Simulation summary

| Formula | Symmetry | System | Theory | Remark | Result |
|---|---|---|---|---|---|
| BaZrTeO6 | P312 | - | HSE06 hybrid DFT | - | calculated direct gap Eg^dir 4.37 eV |
| Cu16YGd15O48 | R3 | - | HSE06 hybrid DFT | - | calculated electronic band gap 2.05 eV |
| CoEr6Te2 | Amm2 | (011)-oriented surface, without spin polarization | DFT (PBEsol) | - | surface energy γ 0.81 J/m2 |
| GaNi6Si | P4/mmm | - | r2SCAN meta-GGA | - | shear modulus G 109 GPa; Young's modulus E 280 GPa |
| Ti2MnNiLi2O8 | C2/m | - | r²SCAN+U | - | highest magnetic moment on any atom 2.63 Bohr magnetons; magnetic polarization J 0.00 T; E(lowest non-FM order) − E(FM) -22 meV per magnetic atom |
| MgBe2Se3 | Cmc21 | - | r2SCAN meta-GGA | - | magnetization M 0.00 μB/atom |
| Cd2Ni6CN | P4/mmm | (100)-oriented surface, without spin polarization | r2SCAN meta-GGA | - | surface energy γ 1.54 J/m2 |
| Al2PdZr | Cmcm | - | r2SCAN meta-GGA | - | ΔHf -0.76 eV/atom |
| Sc3Si5 | P-62m | (20-21)-oriented surface | r²SCAN+rVV10 | - | WF 4.08 eV |
| L21 GaFeCo2 | - | (110)-oriented surface | r2SCAN meta-GGA | on (110), next to Co and Fe | r2SCAN energy of NH3 fragments coadsorbed on neighboring sites -0.70 eV |
| In2BiSe | P4/mmm | (001) surface | r²SCAN+rVV10 | - | surface energy γ 0.43 J/m2 |
| MoNb2Si | P42/nbc | (110)-oriented surface | r2SCAN meta-GGA | - | surface energy γ 2.34 J/m2 |
| Ni7O8 | Fm-3m | element: O | r²SCAN+U | - | energy to create one oxygen vacancy on a crystal facet 2.18 eV |
| HfF | Fm-3m | - | r2SCAN meta-GGA | - | calculated electronic band gap 0.00 eV |
| HgAuK | C2/m | neutral K vacancy (V(K)) | r2SCAN meta-GGA | - | vacancy-induced change in total magnetic moment 0.00 Bohr magnetons |
| Sn3CaS4 | Cm | - | r²SCAN+rVV10 | - | density 4.61 g/cm3; energy relative to the most stable decomposition products 73 meV per atom; atomisation energy per atom 4.05 eV/atom |